According to DFT-r2SCAN, Cl substituting for Si at the Σ9 (221)[1-10] symmetric tilt grain boundary in fluorite CoSi2 (substituting for Si 2.8 Å from the boundary plane, one solute atom per 1.27 nm²) (remark: not checked against measurements) has an impurity segregation energy with respect to a substitutional lattice site in bulk CoSi<sub>2</sub> (negative if bound) of -0.20 eV.